Calculated properties

HSE06 predicts that ordered Al1.5Ga0.5Te5 in Cm (remark: doubtful: it includes the strain energy of another functional's geometry) has a mixing energy relative to Ga2Te5 and Al2Te5 in the Cmc21 structure of 0.044 meV/atom.

LDA gives AlGaTe5 in Cmc21 (remark: doubtful: it includes the strain energy of another functional's geometry) a mixing energy relative to Ga2Te5 and Al2Te5 in the Cmc21 structure of -1.053 meV/atom.